DFT results

tetragonal CaZn₂Ge₂ (I4/mmm, #139) by Meep, on r2SCAN+rVV10 -> wire grid polarizer contrast ratio at 193 nm 12.1 dB, 193 nm transmittance as a wire-grid polarizer 30 %
tetragonal Ca₄LaTe₅ (I4/mmm, #139) by Meep, on r2SCAN+rVV10 -> wire grid polarizer contrast ratio at 193 nm 24.7 dB, 193 nm transmittance as a wire-grid polarizer 29 %
rhombohedral Ta₆Fe₇ (R-3m, #166) by Meep, on r2SCAN -> wire grid polarizer contrast ratio at 193 nm 18.6 dB, 193 nm transmittance as a wire-grid polarizer 32 %
rhombohedral Y₂Fe₂Ni₁₅ (R-3m, #166) by Meep, on r2SCAN -> wire grid polarizer contrast ratio at 193 nm 11.4 dB, 193 nm transmittance as a wire-grid polarizer 26 %
tetragonal Ca₂PdGa₇ (P-4m2, #115), gap: HSE06, wavelength: 193, period: 100, width: 30, height: 150 by Meep, on PBEsol -> wire grid polarizer contrast ratio at 193 nm 8.9 dB, 193 nm transmittance as a wire-grid polarizer 27 %
rhombohedral As₄Te₃ (R-3m, #166) by Meep, on r2SCAN+rVV10 -> wire grid polarizer contrast ratio at 193 nm 9.3 dB, 193 nm transmittance as a wire-grid polarizer 22 %
rhombohedral Bi₄InSe₇ (R-3m, #166) by Meep, on r2SCAN+rVV10 with the gap of HSE06 -> wire grid polarizer contrast ratio at 193 nm 6.9 dB, 193 nm transmittance as a wire-grid polarizer 22 %
orthorhombic calcium titanate (Pnma, #62) by Meep, on r2SCAN with the gap of HSE06 -> wire grid polarizer contrast ratio at 193 nm 21.0 dB, 193 nm transmittance as a wire-grid polarizer 27 %